According to r2SCAN meta-GGA, SrGeSi3O9 (No. 188) has a density of 3.70 g/cm³, an energy above competing phases of 0 meV/atom and a cohesive energy of 6.08 eV/atom.